Simulation summary

Q: What does G0W0@ωB97X-D3(BJ)//ωB97X-D3(BJ) give for gaseous C5Me5H (name: pentamethylcyclopentadiene) (remark: not checked against measurements)?
A: The IE of occupied level 18, numbered from the top with degenerate levels merged is 22.2 eV, the IE of occupied level 19, numbered from the top with degenerate levels merged is 22.8 eV, the IE of occupied level 20, numbered from the top with degenerate levels merged is 24.2 eV and the IE of occupied level 21, numbered from the top with degenerate levels merged is 26.5 eV.